DFT results

According to r²SCAN+rVV10, the etch step (*Si)SiF3 + H2O(g) → *SiH + SiF3(OH)(g) (H2O breaking the last Si-Si back bond; once the site has reacted with 2 F2) on F-Si(100) surface (2×1, 1 F on each dimer atom) (1.18 nm² cell) (remark: not checked against measurements) has an adsorption energy before reaction (negative if bound) of -0.42 eV.